Computed values

crystal  system  theory  remark  energy as two hydroxyls less that as the whole molecule [eV]
one added water molecule (whole or as two hydroxyls) in amorphous In-Ga oxide (In:Ga = 1:5)  mean over sites beside voids  HSE06 hybrid DFT  a learned potential made the glass; not checked against measurements, and a related check on crystals missed  -0.38